DFT results

compound & space group & theory & result \\
\hline
UTeO6 & P21/c, No. 14 & r²SCAN & mean Bader charge (U) 3.14 e; mean Bader charge (Te) 3.54 e; mean Bader charge (O) -1.11 e \\
LiAc2NpS6 & P21/c, No. 14 & r²SCAN & mean Bader charge (Li) 0.90 e; mean Bader charge (Ac) 2.12 e; mean Bader charge (Np) 2.01 e; mean Bader charge (S) -1.19 e \\
Na3BiSc2Se6 & C2/m, No. 12 & r²SCAN & mean Bader charge (Na) 0.86 e; mean Bader charge (Bi) 1.21 e; mean Bader charge (Sc) 1.83 e; mean Bader charge (Se) -1.24 e \\
Hf4NiZn3 & P4/mmm, No. 123 & r²SCAN & mean Bader charge (Hf) 1.15 e; mean Bader charge (Ni) -1.38 e; mean Bader charge (Zn) -1.08 e \\
Y6Rh5Au & Cmmm & r²SCAN & mean Bader charge (Y) 1.63 e; mean Bader charge (Rh) -1.64 e; mean Bader charge (Au) -1.58 e \\
BaSn(SO4)2 & P-3, No. 147 & r²SCAN & mean Bader charge (Ba) 1.72 e; mean Bader charge (Sn) 1.64 e; mean Bader charge (S) 4.05 e; mean Bader charge (O) -1.43 e \\
CsEr3Se5 & Pnma, No. 62 & r2SCAN+rVV10 & mean Bader charge (Cs) 0.81 e; mean Bader charge (Er) 1.89 e; mean Bader charge (Se) -1.30 e \\
Sc2Cu3 & Cmce, No. 64 & r²SCAN & mean Bader charge (Sc) 1.50 e; mean Bader charge (Cu) -1.00 e \\